Simulation summary

## Ni at the Σ11(113)[1-10] STGB in bcc Mo, sitting substitutionally on Mo positions, solute excess counted as 1.01 solute atoms per nm²
r²SCAN results
shortest Ni-Mo contact: 2.42 Å
net atomic charge of the Ni solute from Bader analysis: -0.75 e
GB expansion along the plane normal, referenced to the clean GB: -0.06 Å